* PbSn2Te3 (P-3m1): PBEsol G_H 30.13 GPa, Young's modulus E in the Hill approximation 74.31 GPa, c11 84.94 GPa, c12 18.64 GPa, c13 35.36 GPa, c33 69.23 GPa
* magnesium gallium tin oxide MgGa₂SnO₆ (R3, #146): MACE-MPA-0 (machine-learned potential) (remark: without LO-TO splitting) ω_max(Γ) 634 1/cm
* ordered Rb₀.₈K₀.₂H (R3̄m, #166), biaxially strained by -3% in the (0001) plane: BEEF-vdW calculated bandgap 3.11 eV
* zirconium vanadium nitride ZrVN₂ (P6̄, #174): PBEsol (remark: without LO-TO splitting) ω_max(Γ) 714 1/cm